Calculations on the etch step *OH + *OH → *O + H2O(g) (H2O forming from OH and a neighbouring OH; once the site has reacted with 2 HF) on unpassivated IrO₂(110) surface (1.20 nm² surface cell) with rev-vdW-DF2//r2SCAN+rVV10 (remark: not checked against measurements; its electronic state is in doubt; the initial surface may have a lower form) yield an activation barrier of 2.44 eV.

Calculations on the reaction RhF6* → RhF5* + F* on Si-terminated MnP-type RhSi(011) (axes b < a < c) precovered with 12.6 Si per nm² (1.58 nm² cell) with rev-vdW-DF2 (remark: this method missed its lab check on clean surfaces' barriers; the surface itself rearranges; the layer rearranges into a higher form than its reference, and a lower one may exist; the search may have missed a lower arrangement of the layer; no saddle was found on the path; the clean surface's value is doubtful; further bonds break past the saddle) yield a coverage-induced shift of the proposed path's energy maximum (vs. clean surface, gas-phase reference) of -1.72 eV.

Calculations on the oxygen-vacancy pair (O_N–V_N) in wurtzite gallium(III) nitride [P6₃mc, #186] (total magnetization (μB): 0 for q = +2, 1 for q = +1, metastable minimum for q = +2) with HISS (remark: the pair isn't bound at some charges; such values missed their lab check) yield a reorganisation energy λ for q = +2, starting at the q = +1 equilibrium geometry of 0.85 eV, a Huang–Rhys factor on the q = +2 potential energy surface, starting from the q = +1 structure of 27, an energy of the effective phonon mode at charge +2, 1D configuration coordinate for the +2/+1 transition of 28 meV, a reorganisation energy λ for q = +1, starting at the q = +2 equilibrium geometry of 0.79 eV, a Huang–Rhys factor on the q = +1 potential energy surface, starting from the q = +2 structure of 25 and an energy of the effective phonon mode at charge +1, 1D configuration coordinate for the +2/+1 transition of 28 meV.

With PBEsol on HSE06 geometries, we obtain for N on O's site next to Y on Ti's site in anatase TiO2 [I41/amd] (charge -1, spin 1/2, about C2v symmetry, nucleus: O with 3 Ti at 1.92 to 1.99 Å, 2.7 Å from the atom with the most spin, mean of 4 alike) (remark: this charge is never the stable one) a Fermi contact hyperfine coupling a_iso of ¹⁷O of -10.5 MHz, a uniaxial hyperfine constant b of the oxygen-17 nucleus (A∥ = a + 2b) of -8.15 MHz, an eQV_zz/h at the ¹⁷O nucleus of -0.80 MHz and an atomic spin population (Voronoi partitioning) of 0.053 electrons.

With transition-state theory on rev-vdW-DF2//r2SCAN+rVV10, we obtain for the etch step CHF3(g) → CHF2 (on 3 Re) + F (on 1 Re) (CHF3 breaking its C-F bond) on Re (0001) surface, no adsorbates (1.05 nm² surface cell) (remark: not checked against measurements; a lower path may exist) a log10 r (r in s⁻¹ per free site) from the gas phase at 1 Torr, 25 °C of -16.5, a log10 r (r in s⁻¹ per free site) from the gas phase at 1 Torr, 250 °C of -7.6, a log10 r (r in s⁻¹ per free site) from the gas phase at 1 Torr, 600 °C of -2.6, a log10 k (k in s⁻¹) at 25 °C, starting from the adsorbed state of -8.3 and a log10 k (k in s⁻¹) at 250 °C, starting from the adsorbed state of 1.3.

With DD-RSH-CAM, we obtain for a tungsten interstitial defect in AlInP₂ [P-4m2, #115] (remark: a lower state may be missing; this method missed its lab check on levels) a spectral width of the emission at room temperature (h⁺ capture, initial q = 0) of 0.24 eV.

With r2SCAN+rVV10, we obtain for an iridium adatom on vanadium (110) (remark: this method missed its lab check on metal adatoms; the slab's magnetism may be an artefact) a ΔE_ads from the free atom (negative = exothermic) of -7.937 eV.

Calculations on the aqueous cleavage of the Si-N bond of Si(OSi(OH)3)(OH)2-NHSiH3 (a cluster model of nitride with silica on it) by water (helped by NH3) (extra explicit waters: 3, etchant: 1 M, mechanism: associative) with ωB97M-V/SMD//B3LYP-D4 (remark: this method missed its lab check; ωB97M-V's Si-N barriers are far below those from measured etch rates) yield a gas-phase electronic energy component of the Gibbs free energy of activation at 25 °C of -74.2 kJ mol⁻¹, an implicit solvation contribution to the free energy barrier at 25 °C of 45.5 kJ mol⁻¹, a zero-point correction to the Gibbs free energy barrier at 25 °C of 17.7 kJ mol⁻¹, a thermal enthalpy contribution to the Gibbs free energy of activation at 25 °C of -10.7 kJ mol⁻¹ and an entropic contribution (−TΔS‡) to the Gibbs free energy of activation at 25 °C of 81.0 kJ mol⁻¹.

With HSE06 hybrid DFT, we obtain for interstitial hydrogen in an amorphous ZrO₂ stack between TiN(001) electrodes, enriched by 5.2 O per nm² (N = 8.6×10¹³ cm⁻², inside the electrode at 2.7 Å from interface 1) (remark: one site in one model) a qB(H), the net Bader charge of 0.16 e.

Calculations on the reaction AlH(dmap)* → AlH* + dmap* on Al-terminated NiAl(100) (dmap: 1-dimethylamino-2-propoxide) with harmonic transition-state theory on RPBE//rev-vdW-DF2 yield a lg(k_fwd/s⁻¹) at 200 °C of -1.9, a lg(k_fwd/s⁻¹) at 300 °C of 0.7, a lg(k_fwd/s⁻¹) at 400 °C of 2.5 and a log10 kb (s⁻¹ per site, unit coverages) at 300 °C of -0.1.

Calculations on the reaction of adsorbed HfBr₄ with adsorbed SiI₃ to adsorbed HfBr₃ and adsorbed SiBrI₃ on Si-terminated HfSi(210) (axes b < c < a) with harmonic transition-state theory on RPBE//rev-vdW-DF2 (remark: an adsorbate has partly split; close to its periodic image, so may depend on the cell's size; only an estimate, as no saddle converged; a reactant or product has no intact minimum) yield a log10 of the forward rate constant in s⁻¹ at 200 °C, per site at unit coverages of 2.4, a log10 of the forward rate constant in s⁻¹ at 300 °C, per site at unit coverages of 4.2 and a log10 of the forward rate constant in s⁻¹ at 400 °C, per site at unit coverages of 5.5.

Calculations on the gas-phase dissociative electron attachment e⁻ + AsH2(NiPr2) → AsH(NiPr2)⁻ + H with ωB97M-V//ωB97X-D3(BJ) (remark: not checked against measurements) yield a 0 K thermochemical threshold energy of 1.87 eV.